First-principles data

[r2SCAN+rVV10] amorphous InGaZnO4 with 6.9×10¹⁴ OH/cm², reaction O-In(acac)2* + H2O → O-In(OH)(acac)* + Hacac (co-reactant's ligand exchange; following O-H* + In(acac)3 → O-In(acac)2* + Hacac; the grafted In is bonded to two O of the surface), 1.16 nm² cell (remark: one patch of a glass that a learned potential made): length of the new In-O bond in the product = 1.99 Å
[r2SCAN+rVV10] hydroxylated ZnO (wurtzite) (0001), 5.6 bridging OH/nm^2, reaction O-InMe2* + H2O → O-InMe(OH)* + CH4 (co-reactant's ligand exchange; following O-H* + InMe3 → O-InMe2* + CH4; the grafted In is bonded to one O and one OH of the surface), 1.08 nm² cell (remark: the polar slab has an unscreened field): length of the new In-O bond in the product = 2.19 Å